First-principles data

1. Si(111), with one H on each top Si atom, etch step (*Si)SiCl3 + HCl(g) → *SiH + SiCl4(g) (HCl breaking the last Si-Si back bond; once the site has reacted with 2 HCl), 1.15 nm² cell: transition-state theory on ωB97M-V//r2SCAN+rVV10 with a CCSD(T) cluster correction (remark: r2SCAN+rVV10 missed its lab check on barriers; a higher saddle may lie on the way; other bonds change too) lg(r/s⁻¹) per free surface site at 25 °C, starting from the gas at a pressure of 1 Torr -27.5, lg(r/s⁻¹) per free surface site at 250 °C, starting from the gas at a pressure of 1 Torr -14.4, lg(r/s⁻¹) per free surface site at 600 °C, starting from the gas at a pressure of 1 Torr -7.3, common logarithm of the elementary-step rate constant in s⁻¹ at 25 °C, referenced to the adsorbed state -21.4, common logarithm of the elementary-step rate constant in s⁻¹ at 250 °C, referenced to the adsorbed state -7.3
2. α-cristobalite SiO2(101) with single silanols (one OH per surface Si) at 4.9 per nm², reaction Hf-O-H* + SiCl4 → Hf-O-SiCl3* + HCl (next cycle's ligand exchange; following O-H* + HfCl4 → O-HfCl3* + HCl and then O-HfCl3* + H2O → O-HfCl2(OH)* + HCl and then O-HfCl2(OH)* + H2O → O-HfCl(OH)2* + HCl and then O-HfCl(OH)2* + H2O → O-Hf(OH)3* + HCl; the grafted Hf is bonded to one O and one OH of the surface), 1.63 nm² surface cell: transition-state theory on RPBE//r2SCAN+rVV10 (remark: r2SCAN+rVV10 missed its lab check on barriers) log rate (base 10, s⁻¹ per free site) with the gas at 1 Torr as the initial state, at 100 °C -10.1, log rate (base 10, s⁻¹ per free site) with the gas at 1 Torr as the initial state, at 200 °C -7.8, log rate (base 10, s⁻¹ per free site) with the gas at 1 Torr as the initial state, at 300 °C -6.3, log rate (base 10, s⁻¹ per free site) with the gas at 1 Torr as the initial state, at 400 °C -5.2, common logarithm of the rate constant in s⁻¹ for going from an intermediate over the barrier at 100 °C 4.1, common logarithm of the rate constant in s⁻¹ for going from an intermediate over the barrier at 200 °C 5.9